First-principles data

Within GLLB-SC, chalcopyrite lithium indium telluride is found to have a computed offset of the lowest direct bandgap above the fundamental bandgap with the GLLB-SC functional of 0.00 eV.